DFT (LDA) predicts that FeCo₂Ni in I-4m2, tetragonal (-0.8% isotropic strain within the (001) plane) has a calculated band gap of 0.00 eV.